DFT results

| Formula | Symmetry | System | Functional | Remark | Result |
|---|---|---|---|---|---|
| GeSiTi2V2 | P4mm | - | DFT-r2SCAN | - | mean density of states in a window of roughly ±0.4 eV centred on EF 0.553 states/eV per atom |
| Ag2Al2SSe3 | C2 | - | DFT-HSE06 | - | Hill-averaged shear modulus GH 20.10 GPa; Hill-averaged Young's modulus 54.08 GPa; AgAlS2–AgAlSe2 mixing energy (I-42d endmembers as reference) 3.451 meV atom⁻¹; Poisson's ratio (Hill) 0.345; polycrystalline longitudinal elastic wave velocity vl 4.255 km/s; vt (polycrystal) 2.070 km/s |
| Ni3RhSe8 | P-3m1 | neutral nickel interstitial, cell size N_atoms = 36 | r²SCAN+D3(BJ) | - | mean density of states in a window of roughly ±0.4 eV centred on EF 0.409 states/eV per atom |
| Co12Hf2P7 | P-6 | - | DFT-HSE06 | - | mean density of states in a window of roughly ±0.4 eV centred on EF 0.208 states/eV per atom; spin polarization near EF 57.01 %; largest single-site spin moment (m_max) 1.731 Bohr magnetons |
| PbSSeSn | Cm | (0 1 0)-oriented surface, 12.6 Å thick layer | DFT (LDA) | - | conduction band minimum below the vacuum level 3.9 eV |
| Nb2Se4V | C2/m | (0 1 0)-oriented surface, 8.6 Å thick layer | DFT-PBEsol | not the ground state | electron work function 4.5 eV |
| V2ZnN | P63/mmc | (10-10) surface, 7.4 Å film | r²SCAN+rVV10 | - | surface formation energy 2.9 J/m^2 |
| Al2GaN5Sc2 | R-3m | - | optB88-vdW | doubtful: it includes the strain energy of another functional's geometry | E_form -1.4 eV atom⁻¹ |
| Ba2N3P | P-1 | - | DFT-r2SCAN | doubtful | directionally averaged hole effective mass (harmonic mean) 1.670 m0 |
| AuInZr | P6_3mc | (11-20)-oriented surface, 9.1 Å thick layer | r²SCAN+SOC | - | electron work function 4.4 eV |
| PbHg3Se4 | I-42m | - | MACE-MPA-0 (machine-learned potential) | - | highest zone-center phonon frequency of the computed cell 134.4 cm⁻¹ |
| O6PbRu2 | P-31m | (10-11)-oriented surface, 13.4 Å thick layer | r²SCAN+rVV10 | - | electron work function 5.8 eV |
| Ga5NP2As2 | Imm2 | - | DFT (LDA) | - | calculated highest occupied to lowest unoccupied eigenvalue gap 0.000 eV |
| Ag3AlCa2Sn4 | P-4m2 | neutral silver interstitial, 30-atom supercell, referenced to the pure elements | DFT-PBEsol | - | formation energy 1.3 eV |
| BaH2O14P4Si | P-1 | nitrogen-on-oxygen substitution (site 5 of 7), dopant: N, 7.14% | DFT (LDA) | - | calculated largest eigenvalue gap in the neighborhood of the Fermi level 4.490 eV; calculated highest occupied to lowest unoccupied eigenvalue gap 1.202 eV |
| CuPd3Pt2 | P4/mmm | (1 1 0)-oriented surface, 5.8 Å thick layer | DFT-HSE06 | doubtful: it includes the strain energy of another functional's geometry | surface formation energy 1.7 J/m^2 |
| OsAl | Pm-3m | (110) surface, 8.5 Å film | HSEsol | - | electron work function 5.0 eV |
| MoNbS6W | P3m1 | antimony-on-sulfur substitution (site 1 of 6), 1 out of 24 | r²SCAN+D3(BJ) | - | a-axis lattice constant 3.204 Å; unit-cell parameter c 18.74 Å; average nearest-neighbor distance at the 3-coordinate dopant site 2.919 Å; ΔV/V (per-atom volumes) 1.503 % |
| Al5Co | P-3m1 | (11-20)-oriented surface, 8.4 Å thick layer | optB88-vdW | - | magnetization M 0.1 Bohr magnetons per atom |
| Cu2InRh | I-4m2 | neutral indium antisite on the rhodium site, cell size N_atoms = 32 | DFT-r2SCAN | - | average outward movement of the atoms coordinating the defect site 0.055 Å; largest displacement of a host atom 0.128 Å |
| Zr2PbC | P63/mmc | (11-20) surface, 8.4 Å film | DFT-PBEsol | - | surface formation energy 2.0 J/m^2 |
| MgTi2CrIr2Al2 | P-4m2 | Au substituting for Ir (14-fold site), 1 in 8 | DFT (LDA) | - | mean density of states in a window of roughly ±0.4 eV centred on EF 0.534 states/eV per atom; spin polarization near EF -0.45 %; largest single-site spin moment (m_max) 0.896 Bohr magnetons |
| CN2NbTi2 | I4mm | - | BLYP | - | mean density of states in a window of roughly ±0.2 eV centred on EF 0.331 states/eV per atom |
| Cr4Mo3V2 | P-3m1 | (10-10)-oriented surface, 10.9 Å thick layer | DFT-HSE06 | - | mean density of states in a window of roughly ±0.2 eV centred on EF 0.422 states/eV per atom |